{"compound": "wurtzite GaN", "space_group": "P6₃mc, hexagonal", "system": "interstitial H atom, charge +1, atom: Ga with 4 N at 1.88 to 2.43 Å and 1 H at 1.91 Å, 1.9 Å from the defect", "method": "r2SCAN", "ground-state Bader charge of Ga [e]": 1.55, "Δq_Bader(Ga) relative to the pristine bulk [e]": -0.06}
{"compound": "clean surface of InGaZnO₄ in the amorphous phase", "system": "surface Ga atom (bonded to 3 O, and to C of the adsorbate; 2.4 Å below the adsorbate-free surface's top heavy atom) beside reacted GaEt3 (split into C4H10Ga (on O) and C2H5 (on Ga)), at a coverage of 0.86/nm²", "method": "r2SCAN on r2SCAN+rVV10 geometries", "remark": "one small patch, and a learned potential made the glass; other products may be lower", "ground-state Bader charge of Ga [e]": 1.65, "Bader charge of Ga with the core hole (hole charge included) [e]": 1.99}